Simulation summary

[harmonic transition-state theory on optB88-vdW//rev-vdW-DF2] reaction Ir(C2H4)2(Cp)* + H* → Ir(C2H4)2* + CpH* on Ir(100) (remark: the same calculation in rev-vdW-DF2 missed its lab check on barriers; only an estimate, as no saddle converged): log10 of the forward rate constant in s⁻¹ (200 °C, per site at unit coverages) = 7.6, log10 of the forward rate constant in s⁻¹ (300 °C, per site at unit coverages) = 8.4, log10 of the forward rate constant in s⁻¹ (400 °C, per site at unit coverages) = 8.9